- PdLi2 (P6/mmm): r2SCAN with spin–orbit coupling (remark: The undoped crystal's own electrons and holes change the coefficient by 10 μV/K or more up to 10²¹ per cm³ at 300 K, up to 10²¹ at 600 K and up to 10²¹ at 900 K, and the second set's often at heavier doping and lower temperature too. Those values, of which some even have their sign reversed, hang on the overlap, and on giving electrons and holes the same relaxation time. HSE06 gives these bands no gap) intrinsic Seebeck coefficient at 300 K with DOS scattering -1 uV/K, intrinsic Seebeck coefficient at 600 K with DOS scattering -2 uV/K, intrinsic Seebeck coefficient at 900 K with DOS scattering -2 uV/K
- Zn2SeS (P3m1): r²SCAN orientation-averaged linear expansion coefficient α(300 K) 7.7 ppm/K, mean CLTE, 300 K to 1000 K 8.4 ppm/K, full-QHA average linear expansion coefficient α at 300 K 8.0 ppm/K, mode-averaged Grüneisen parameter ⟨γ⟩ at T = 300 K 0.89, rate of pressure rise with temperature at constant volume at 300 K 1.6 MPa/K, ΔVZP/V_static 0.47 % of volume
- ZrSmF7 (P21/c), for T = 300 K: r²SCAN 50% thermal conductivity accumulation frequency at 100 nm grain size 42 cm⁻¹, 90% thermal conductivity accumulation frequency at 100 nm grain size 137 cm⁻¹
- ordered Sn0.25Ge0.75O2 (Immm), conduction-band electrons: PBEsol on HSE06 bands transport effective mass along the a axis at 300 K 0.22 m₀, transport effective mass along the b axis at 300 K 0.27 m₀, conductivity effective mass m*σ along c (T = 300 K) 0.30 m₀
- Ca3Si2O7 (P21/c), electrons: r2SCAN with spin–orbit coupling (S²σ/τ)_max at T = 300 K 3.0 ×10¹⁰ W/(m K² s), (S²σ/τ)_max at T = 600 K 8.2 ×10¹⁰ W/(m K² s), (S²σ/τ)_max at T = 900 K 15 ×10¹⁰ W/(m K² s)
- BaLaON (Pca21), at 600 K: r²SCAN median group velocity vg of the heat carriers in the direction of maximum thermal conductivity 1.9 km/s, median τph (heat carriers, highest-κ direction) 3.7 ps
- marcasite ferrous disulfide, conduction-band electrons: r2SCAN with spin–orbit coupling (remark: The undoped crystal's own electrons and holes change the coefficient by 10 μV/K or more up to 10¹⁸ per cm³ at 900 K, and the second set's often at heavier doping and lower temperature too. Those values hang on the gap, and on giving electrons and holes the same relaxation time. r2SCAN usually makes a gap too narrow. HSE06 gives these bands a gap of 2.24 eV) (S²σ/τ)_max at T = 300 K 55 ×10¹⁰ W/(m K² s), (S²σ/τ)_max at T = 600 K 110 ×10¹⁰ W/(m K² s), (S²σ/τ)_max at T = 900 K 140 ×10¹⁰ W/(m K² s)
- MnNaRb2F6 (I4/mmm), for T = 300 K: r2SCAN+U 100 × F_cubic/F_harmonic at classical thermal displacements 21, Γ_4ph as a percentage of Γ_total for heat-carrying phonons 18, coherences' conductivity κC as a percentage of total lattice thermal conductivity 14